DFT results

An O atom (bonded to 2 Ga and 1 Zn; 2.94 Å from the defect) at an O vacancy (charge 0; the missing O was bonded to 1 In, 1 Ga and 2 Zn; nearest metals In at 1.6 Å, Zn at 1.8 Å, Ga at 2.3 Å, Zn at 2.8 Å and Ga at 3.4 Å) in amorphous InGaZnO₄ generated with a cooling rate of 270 K/ps was studied in LAK on r2SCAN geometries (remark: such values missed their lab check; a learned potential made the glass), where its ¹⁷O NMR quadrupolar coupling parameter C_Q equals 5.05 MHz.